Simulation summary

With DFT-PBEsol, we obtain for an isolated 1.13 nm thick (111) slab of Pt (space group Fm3̄m) (slab of 5 atomic layers, ordered N adlayer (7.5 atoms/nm²) on the top surface) (remark: this method missed its lab check on elements' work functions; the adsorbed layer is unstable against desorbing as molecules) an average work function of the top and bottom surfaces of 6.03 eV.

Calculations on cubic TaN(100) from a bare start, with 5.2 N per nm² substituted, each by 2 O (0.77 nm² surface cell) with RPBE//r²SCAN+rVV10 (remark: a rebuilt layer, which a real surface needn't reach; the slab may be too thin; the starting surface has a lower form) yield a Φ of 4.77 eV and a modification-induced work function change, ΔΦ of 1.83 eV.

With RPBE on rescaled r²SCAN geometries, we obtain for an isolated [100] wire in vacuum, 0.83 nm in diameter, of intermetallic Nb₃Al (space group Pm3̄n) (16 atoms/cell, cell formula Al₄Nb₁₂) (remark: this method missed its lab check on elements' work functions) a work function Φ of 3.73 eV.

Calculations on a free-standing 1.12 nm thick (110) film of W (space group Im-3m) (5 atomic layers, with 7 O atoms/nm² adsorbed in an ordered layer on the top face) with PBEsol on rescaled r²SCAN geometries (remark: this method missed its lab check on elements' work functions) yield an average work function of the top and bottom surfaces of 5.01 eV.

With RPBE on rescaled r²SCAN geometries, we obtain for a free-standing 0.87 nm thick (110) film of Ru2Al3 (space group I4/mmm) (4 atomic layers) (remark: this method missed its lab check on elements' work functions) a work function Φ of 4.43 eV.

With DFT-r2SCAN, we obtain for an isolated [101̄0] wire in vacuum, 0.79 nm in diameter, of intermetallic Al₃Ir (space group P6₃/mmc) (24 atoms/cell, cell formula Al₁₈Ir₆) (remark: this method missed its lab check on elements' work functions) a work function Φ of 4.43 eV.

Calculations on an isolated [21̄1̄0] wire in vacuum, 0.87 nm in diameter, of palladium silicide Pd₂Si (space group P6̄2m) (27 atoms/cell, cell formula Pd₁₈Si₉) with DFT-r2SCAN (remark: this method missed its lab check on elements' work functions; partly reconstructed from the ideal cut) yield a work function Φ of 4.40 eV.

With r²SCAN+rVV10, we obtain for Au(100) slab, initially bare, with F surface coverage of 0.7 atoms per square nanometre (1.34 nm² surface cell) (remark: this method missed its lab check on level shifts) a Φ of 5.41 eV and a modification-induced work function change, ΔΦ of 0.29 eV.